DFT results

r²SCAN predicts that cesium tin hydride (Cs2SnH6) [No. 164] (remark: doubtful) has a direction-averaged hole mass mh (harmonic mean) of 1.159 m₀.
r²SCAN predicts that SrMo2Si2C [No. 123] ([100], [001] shear strain component = +2.4%) has a calculated VBM–CBM gap of 0.00 eV.
PET-MAD-S 1.6 (machine-learned potential) gives orthorhombic LaGaO3 [Pnma] (+1.2% shear strain between [100] and [010]) a strain energy per atom of 0.487 meV/atom and a τ of 1.074 GPa.
PBEsol gives CsNbTeO6 [No. 149] a V/N of 18.1 A^3/atom.
PBEsol predicts that potassium rubidium niobium oxide (KRb2Nb3O9) [No. 156] has a shear sound speed (polycrystalline) of 2.705 km/s and a Debye temperature from elastic constants of 382.9 K.
HSE06 gives InAl4N3As2 [R3m] an electronic density of states near the Fermi level (within about 0.2 eV) of 0.072 states/eV per atom.
AM05 gives the Sc-Co-Zn-In compound Sc3Co6ZnIn2 [No. 12] an electronic density of states near the Fermi level (within about 0.4 eV) of 0.839 states/eV per atom.
BEEF-vdW gives copper silver cobalt bromide (CuAgCoBr4) [No. 82] a net magnetization of 0.43 μB per atom.
HSE06 predicts that Sn3GeO8 [No. 47] (remark: without LO-TO splitting) has an ω_max(Γ) of 834 cm⁻¹.
PBEsol+SOC predicts that thallium vanadium fluoride (Tl2VF6) [No. 225] (-0.8% strain applied along the [111] axis) has a maximum local spin moment of 0.962 μ_B and a highest atom-resolved orbital moment mL in absolute value of 0.067 μ_B.
PBEsol gives Ni2In2Ge [P-3m1] a compression modulus of 117 GPa.
WC predicts that hexagonal Ni3Sn (ε_biax = +1.6% in the (10-10) plane) has an electronic density of states near the Fermi level (within about 0.2 eV) of 0.634 states/eV per atom.